Simulation summary

According to DFT-HSE06, a (11-20) slab of CoRu2 (P-6m2, No. 187) (6.6 Å film) has a theoretical band-gap energy of 0.00 eV. At the HSE06+D3(BJ) level, BiHf4Ni4Sb3 (Fmm2, No. 42) (remark: doubtful: the average over energy may be far from the value at the Fermi level itself, and can even change the other way) shows a D(E) averaged from about 0.4 eV below to about 0.4 eV above EF of 0.439 states/eV per atom.